DFT results

According to r2SCAN, tetragonal ordered AgIn0.5Al0.5Te2 (space group I-4, no. 82) has a calculated energy gap of 1.07 eV.
According to r2SCAN, cubic lithium scandium ruthenium germanide (LiScRuGe) (space group F-43m, no. 216) has an average volume per atom of 14.9 Å³ per atom.